the reaction Mo(CH2CHCH2)4* → Mo(CH2CHCH2)3* + CH2CHCH2* on Mo(110) was studied in rev-vdW-DF2, where its Mo-C bond length in the transition state (breaking bond) equals 2.67 Å, its magnitude of the TS imaginary frequency with the slab atoms held fixed equals 225 cm-1, its Bader charge on the adsorbate in the transition state (net) equals -1.40 e and its zero-point vibrational energy correction to the forward reaction barrier equals 0.05 eV.